RbKNiF4 (rubidium potassium nickel fluoride) (P4/mmm)
functional: r2SCAN
maximum spin magnetic moment on a single atom: 1.740 μB